{"formula": "Cu₂O(100) with 5.6 bridging OH/nm² (model of native copper oxide)", "case": "reaction HfCl4 → HfCl3* + Cl* at a full inhibitor layer of (dimethylamino)trimethylsilane (bound by SiMe3(NMe2) + H* → SiC3H9* + C2H7N; 2.8 per nm²), 1.43 nm² periodic slab model", "xc": "rev-vdW-DF2//r2SCAN+rVV10", "remark": "not checked against measurements", "transition-state energy (relative to the separated reactants) [eV]": 1.00, "activation barrier (from the adsorbed state) [eV]": 1.33, "shift of the transition-state energy by the inhibitor (inhibited less uninhibited surface, each at its best site) [eV]": 1.81}